| crystal | system | theory | remark | result |
|---|---|---|---|---|
| amorphous In-Ga-Zn oxide (In:Ga:Zn = 1:3:6) | O atom (bonded to 1 In, 2 Ga and 1 Zn at 1.90 to 2.24 Å), defect-free, quenched sample 5 | r²SCAN with semicore states | such values missed their lab check; a learned potential made the glass | NQCC C_Q for ¹⁷O 1.93 MHz |
| a-InGaO (In:Ga = 2:1) | O atom (bonded to 2 In and 1 Ga; 2.74 Å from the defect) at an O vacancy (charge +2; the missing O was bonded to 2 In and 1 Ga; nearest metals In at 2.2 Å, In at 2.2 Å, Ga at 2.9 Å, In at 3.1 Å and Ga at 3.2 Å) | r2SCAN | such values missed their lab check; a learned potential made the glass | NQCC C_Q for ¹⁷O 5.22 MHz; EFG asymmetry parameter η 0.55 |
| a-InZnO (In:Zn = 1:5) | O atom (bonded to 4 Zn; 2.79 Å from the defect) at an O vacancy holding two H (charge 0; as two H on metals; the missing O was bonded to 2 In and 2 Zn; nearest metals Zn at 1.9 Å, In at 2.2 Å, In at 2.5 Å, Zn at 2.7 Å and Zn at 3.6 Å) | r2SCAN | such values missed their lab check; a learned potential made the glass | NQCC C_Q for ¹⁷O 3.66 MHz; EFG asymmetry parameter η 0.81 |
| amorphous In-Ga oxide (In:Ga = 3:1) | O atom (bonded to 3 In at 2.07 to 2.19 Å), defect-free, quenched sample 8 | LAK on r²SCAN geometries | such values missed their lab check; a learned potential made the glass | NQCC C_Q for ¹⁷O 4.42 MHz |
| amorphous In-Ga-Zn oxide (In:Ga:Zn = 2:1:1) | O atom (neighbours Ga at 1.84 Å (which has 5 O), In at 2.11 Å (6 O), In at 2.30 Å (6 O), In at 2.39 Å (5 O); 2.74 Å from the defect) at interstitial H (charge -1; as H on metal; nearest metals In at 1.8 Å, Ga at 1.9 Å, Ga at 2.7 Å, Ga at 3.2 Å and In at 3.2 Å) | LAK on r²SCAN geometries | such values missed their lab check; a learned potential made the glass; the structure isn't a minimum in HSE06; usually not the lowest form at this charge; includes a lasting rearrangement of the glass | NQCC C_Q for ¹⁷O -3.91 MHz; EFG asymmetry parameter η 0.47 |
| a-InGaO (In:Ga = 1:2) | O atom (bonded to 3 Ga; 2.95 Å from the defect) at interstitial H (charge -1; as a hydroxyl; nearest metals Ga at 2.4 Å, Ga at 2.6 Å, In at 2.7 Å, Ga at 2.9 Å and In at 2.9 Å) | LAK on r²SCAN geometries | such values missed their lab check; a learned potential made the glass; metals trap two of the electrons, and in HSE06 such forms are almost never as stable as charge +1; includes a lasting rearrangement of the glass | NQCC C_Q for ¹⁷O 4.89 MHz |
| amorphous In-Ga-Zn-O (In:Ga:Zn = 2:1:2) | O atom (bonded to 3 In and 1 Zn at 1.99 to 2.17 Å), sample 5, generated by quenching, no defect introduced | LAK on r²SCAN geometries | such values missed their lab check; a learned potential made the glass | NQCC C_Q for ¹⁷O -1.83 MHz |
| am-Ga2O3 | O atom (bonded to 3 Ga at 1.82 to 1.95 Å), sample 7, generated by quenching, no defect introduced | r²SCAN with semicore states | such values missed their lab check; a learned potential made the glass | NQCC C_Q for ¹⁷O 6.29 MHz |
| a-GaZnO (Ga:Zn = 1:1) | O atom (bonded to 1 Ga and 3 Zn; 2.71 Å from the defect) at interstitial H (charge +1; as a hydroxyl; nearest metals Zn at 2.5 Å, Ga at 2.5 Å, Zn at 2.5 Å, Zn at 2.6 Å and Ga at 2.8 Å) | HSE06 on r²SCAN geometries | such values missed their lab check; a learned potential made the glass; includes a lasting rearrangement of the glass | NQCC C_Q for ¹⁷O -2.57 MHz |
| amorphous In-Zn oxide (In:Zn = 1:1) | O atom (bonded to 2 In and 2 Zn; 2.50 Å from the defect) at an O vacancy holding two H (charge 0; as two H on metals; the missing O was bonded to 3 In and 1 Zn; nearest metals Zn at 1.9 Å, In at 2.1 Å, In at 2.2 Å, In at 2.8 Å and In at 3.0 Å) | HSE06 on r²SCAN geometries | such values missed their lab check; a learned potential made the glass; the sign means little, as η is near 1 | NQCC C_Q for ¹⁷O 2.16 MHz |
| amorphous In-Ga-Zn oxide (In:Ga:Zn = 1:1:2) | O atom (bonded to 2 Ga and 1 Zn; 3.14 Å from the defect) at an O vacancy (charge 0; the missing O was bonded to 1 In and 2 Zn; nearest metals Zn at 1.6 Å, Zn at 1.6 Å, In at 2.1 Å, Zn at 2.8 Å and In at 3.0 Å) | HSE06 on r²SCAN geometries | such values missed their lab check; a learned potential made the glass | NQCC C_Q for ¹⁷O 6.17 MHz |
| a-InZnO (In:Zn = 2:1) | O atom (bonded to 2 In and 2 Zn; 3.26 Å from the defect) at an O vacancy (charge +2; the missing O was bonded to 1 In and 3 Zn; nearest metals Zn at 1.9 Å, Zn at 2.3 Å, Zn at 2.4 Å, In at 2.5 Å and In at 3.3 Å) | r2SCAN | such values missed their lab check; a learned potential made the glass | NQCC C_Q for ¹⁷O 1.87 MHz; EFG asymmetry parameter η 0.71 |
| amorphous InGaZnO4 (cooled at 3 K/ps) | O atom (bonded to 2 In, 1 Ga and 1 Zn; to 1 In, 1 Ga and 1 Zn without the defect; 3.15 Å from the defect) at an O vacancy with one H 2.2 Å away (charge -1; as H on metal; the missing O was bonded to 1 In, 1 Ga and 2 Zn; the metals nearest to the vacant site are Ga at 1.7 Å, Zn at 1.8 Å, Zn at 2.3 Å, In at 2.4 Å and Zn at 2.9 Å) | r2SCAN | such values missed their lab check; a learned potential made the glass; metals trap two of the electrons, and in HSE06 such forms are almost never as stable as charge +1 | NQCC C_Q for ¹⁷O 3.04 MHz; EFG asymmetry parameter η 0.72 |
| amorphous In-Ga-Zn-O (In:Ga:Zn = 3:2:1) | O atom (bonded to 2 In, 1 Ga and 1 Zn; to 1 In, 1 Ga and 1 Zn without the defect; 2.92 Å from the defect) at an O vacancy holding two H (charge 0; as two H on metals; the missing O was bonded to 1 In, 1 Ga and 1 Zn; nearest metals Ga at 1.8 Å, Zn at 1.9 Å, In at 2.2 Å, Ga at 3.2 Å and Ga at 3.5 Å) | r2SCAN | such values missed their lab check; a learned potential made the glass; the sign means little, as η is near 1 | NQCC C_Q for ¹⁷O 3.47 MHz; EFG asymmetry parameter η 0.92 |
| a-GaZnO (Ga:Zn = 1:2) | O atom (bonded to 1 Ga and 3 Zn; 3.24 Å from the defect) at an O vacancy holding one H (charge +1; as H on metal; the missing O was bonded to 1 Ga and 3 Zn; nearest metals Ga at 1.8 Å, Zn at 2.3 Å, Zn at 2.4 Å, Zn at 2.5 Å and Zn at 3.6 Å) | HSE06 on r²SCAN geometries | such values missed their lab check; a learned potential made the glass | NQCC C_Q for ¹⁷O 2.77 MHz |
| amorphous In-Ga-Zn oxide (In:Ga:Zn = 10:1:1) | O atom (bonded to 1 In, 1 Ga and 1 Zn; 3.72 Å from the defect) at interstitial H (charge -1; as a hydroxyl; nearest metals In at 2.4 Å, In at 2.7 Å, In at 2.8 Å, Ga at 2.9 Å and In at 3.4 Å) | LAK on r²SCAN geometries | such values missed their lab check; a learned potential made the glass; the structure isn't a minimum in HSE06; it may ionize in a larger cell; metals trap two of the electrons, and in HSE06 such forms are almost never as stable as charge +1; includes a lasting rearrangement of the glass | NQCC C_Q for ¹⁷O 4.47 MHz |